isolated neutral Li–Hf atom pair, lowest electronic state found, interaction energy divided by the bare nuclear Coulomb repulsion by scalar-relativistic r2SCAN (remark: not checked against measurements) -> screening function at r = 0.4 Å 0.0874, screening function at r = 0.45 Å 0.0705, screening function at r = 0.5 Å 0.0573, screening function at r = 0.6 Å 0.0388